Simulation summary

- β-Si3N4(0001) with 6.0 OH and 6.0 NH per nm², reaction O-[C4H12NSi]* + MoCl5 → O-MoCl4* + [C4H12NSi]Cl at a full inhibitor layer of bis(dimethylamino)dimethylsilane (bound by SiMe2(NMe2)2 + H* → SiC4H12N* + C2H7N; 2.0 per nm²), 1.50 nm² cell: r²SCAN+rVV10 (remark: an unconfirmed saddle; the slab has a lower form) Bader charge of the reacting Cl atom at the transition state -0.63 e
- amorphous WO3 surface bearing 4.1 OH groups per square nanometer, a model of the native oxide on W metal, reaction [C2H3O2]* + Ru(EtCp)2 → EtCp* + [C2H3O2]Ru(EtCp) (Ru(EtCp)2 = bis(ethylcyclopentadienyl)ruthenium) at a full inhibitor layer of acetic acid (bound by AcOH + OH* → C2H3O2* + H2O; 3.4 per nm²), less one molecule per cell,, 1.46 nm² cell: r²SCAN+rVV10 (remark: not checked against measurements; may be too low, as electrons probably enter the slab's coarsely sampled conduction band; one patch of a glass that a learned potential made) reaction energy (from the separated reactants to the separated products) 2.94 eV
- gas-phase reaction Be(OiPr)2 → Be(OH)(OiPr) + propene: CCSD(T)//PBE0-D3(BJ) (remark: not checked against measurements) activation enthalpy at 298 K (one step) 269.1 kJ/mol
- bare (110)-oriented molybdenum surface, C atom (bonded to O and Mo, and to 3 Mo of the surface; C-O 1.25 Å, C-Mo 2.26 Å, C-surface Mo 2.07 to 2.62 Å) of intact adsorbed Mo(CO)6, coverage 0.89 per nm²: r²SCAN ΔSCF on r²SCAN+rVV10 geometries (remark: not checked against measurements; partly dissociated, with a bond stretched by over 18%) core-level C 1s binding-energy shift (relative to C bonded to O and Mo in gaseous hexacarbonylmolybdenum, after adding the adsorbate-free surface's work function) -3.85 eV, initial-state part of the C 1s shift (relative to C bonded to O and Mo in gaseous hexacarbonylmolybdenum, after adding the adsorbate-free surface's work function) -0.42 eV, final-state (screening) part of the C 1s shift (relative to C bonded to O and Mo in gaseous hexacarbonylmolybdenum, after adding the adsorbate-free surface's work function) -3.43 eV
- Pca2₁ Hf0.5Zr0.5O2 with La on 3.12% and Ta on 3.12% of the cation sites, stress-free, one quasi-random Hf15Zr15LaTaO64 cell, uniform polarization reversal with the polar and spacer layers swapping roles: DFT (PBEsol) (remark: not checked against measurements) energy of the reversed state relative to the start, with the dopants left in place -0.4 meV per formula unit, spontaneous polarization (half the charge switched along c) 53.3 μC/cm²
- gaseous Mo(NtBu)Br2, name: dibromo(tert-butylimido)molybdenum: B2GP-PLYP-D3(BJ)//ωB97X-D3(BJ) (remark: not checked against measurements; spin-contaminated) vertical ionization energy 7.88 eV
- intermediate in the aqueous cleavage of the Si-O bond of Si(C3H7)(OH)2-OSiH3 (a cluster model of a low-k film or a silane's monolayer) by HF2⁻, 3 further explicit waters, etchant at 1 mol/L, associative path; at this point: adduct: B3LYP-D4/C-PCM Si-O distance (bond to the leaving group) 1.675 Å, Si-F distance (new bond) 1.758 Å, angle between the new bond and the bond to the leaving group 91 degrees
- amorphous Ga-Zn oxide (Ga:Zn = 1:5), Zn atom (bonded to 3 O at 1.83 to 2.06 Å), defect-free, quenched sample 1: r²SCAN with semicore states (remark: such values missed their lab check; a learned potential made the glass; the sign means little, as η is near 1) quadrupole coupling C_Q of ⁶⁷Zn 47.4 MHz
- Cu (111), bare, reaction HfCpCl3 → Hf(C5H5)Cl2* + Cl* (HfCpCl3 = trichloro(cyclopentadienyl)hafnium) at a full inhibitor layer of butanethiol (bound by BuSH → C4H9S* + ½ H2; 6.1 per nm²), less one molecule per cell,, 1.48 nm² cell: r²SCAN+rVV10 reacting Hf-Cl distance at the transition state 3.22 Å, reacting Cl-Cu distance at the transition state 2.49 Å
- Si(100)-(2×1), with one Cl on each dimer atom, SiH3Cl adsorbed, 1.18 nm² cell: transition-state theory on optB88-vdW//r²SCAN+rVV10 (remark: not checked against measurements) log10 of the rate constant of molecular desorption in s⁻¹ (150 °C) 12.8
- NHNH/ε-TaN(10-11) (N-terminated surface): optB88-vdW//rev-vdW-DF2 (remark: the same calculation in rev-vdW-DF2 missed its lab check on binding energies) harmonic free energy of adsorption at 10 Pa (200 °C) -3.21 eV, harmonic free energy of adsorption at 10 Pa (300 °C) -2.94 eV, harmonic free energy of adsorption at 10 Pa (400 °C) -2.68 eV
- NiAl (110), bare, reaction Hf(NMe2)4 → C8H23HfN4* + H* (by C-H scission; Hf(NMe2)4 = tetrakis(dimethylamido)hafnium), 0.92 nm² cell, gas at 10 Pa: transition-state theory on optB88-vdW//r²SCAN+rVV10 (remark: r2SCAN+rVV10 missed its lab check on sticking probabilities; crowded by its periodic images; with estimated vibrations) Arrhenius activation energy of the reaction from the adsorbed state (250 °C) 0.98 eV, log10 of the rate constant of the reaction from the adsorbed state in s⁻¹ (250 °C) 3.5, log10 of the reverse rate constant in s⁻¹ (250 °C) 7.9, log10 of the reaction probability per collision (250 °C) 0.0